- Hg3IrO6 (C2/c): hybrid DFT (HSE06) calculated band gap 0.4 eV
- Fe2MoO6 (Cmc2_1): hybrid DFT (HSE06) calculated band gap 3.7 eV